First-principles data

Ta2NbN3 in P-6m2 / MACE-MPA-0 (machine-learned potential) / shear modulus (Hill average) 171.4 GPa / Young's modulus (Hill average) 450.3 GPa / elastic constant C11 675.3 GPa / elastic constant C12 282.0 GPa / elastic constant C13 233.9 GPa / elastic constant C33 777.7 GPa
rhombohedral LiFeHf2O6 in R3 / PBE / net magnetic moment 0.50 μB per atom
tetragonal PbSrSn2O6 in P4/mmm / LDA / bulk modulus 175 GPa
trigonal Zn3SSe2 in P3m1 / PBE (remark: doubtful) / static dielectric constant 10.4
monoclinic Pb2BiSbS6 in C2/m / LDA (remark: doubtful: it includes the strain energy of another functional's geometry) / formation energy -0.27 eV per atom
AsP, atomically thin sheet, in-plane strain: +0.75%, biaxial / HSE06@PBE / calculated smallest direct gap 1.440 eV
trigonal Sn6S in P-31c / rev-vdW-DF2 / volume 26.3 Å³ per atom
tetragonal Ba2SnPbO6 in P4/mmm / LDA (remark: doubtful: it includes the strain energy of another functional's geometry) / formation energy -2.25 eV per atom